1. In2ScAlN4 (R3m): LAK theoretical bandgap energy 2.42 eV